Calculated properties

An O atom (bonded to 1 In, 1 Ga and 1 Zn; 2.89 Å from the defect) at an O vacancy (charge +2; the missing O was bonded to 2 In and 2 Zn; nearest metals Zn at 2.2 Å, In at 2.3 Å, In at 2.4 Å, Zn at 2.5 Å and Zn at 3.4 Å) in amorphous InGaZnO4 was studied in DFT-r2SCAN (remark: not checked against measurements; a learned potential made the glass; without the cell's charged background, about 0.2 eV higher per unit of positive charge; with the core hole its sign may differ), where its O 1s BE shift (initial state only) vs. mean O BE of the defect-free film equals -0.32 eV and its O 1s BE shift (initial state only, same atom, defective minus pristine) equals 0.41 eV.